First-principles data

When a shorted capacitor of wurtzite Al0.67Sc0.33N (0001) between SrO-ended SrRuO3(001) electrodes (8 cation planes thick, ordered alloy with zigzag chains of the rarer cation, cubic perovskite SrRuO3 strained to fit the film, abrupt single-domain model, polarity named as it started, at the interface that the polarization points toward) is calculated with r²SCAN+rVV10 (remark: not checked against measurements; the electrode is strained by up to 6.2%; the film didn't stay uniform, so its phase and any polarization are only the starting ones; an electrode reconstructed), the surface density of contacts between the film's Al and the electrode's O is 4.8 per nm², the length of the shortest contact between aluminum in the film and oxygen in the electrode is 1.77 Å, the average contact length d_avg from aluminum in the film to oxygen in the electrode is 1.77 Å, the surface density of contacts between the film's Sc and the electrode's O is 1.2 per nm², the length of the shortest contact between scandium in the film and oxygen in the electrode is 1.93 Å and the average contact length d_avg from scandium in the film to oxygen in the electrode is 1.93 Å.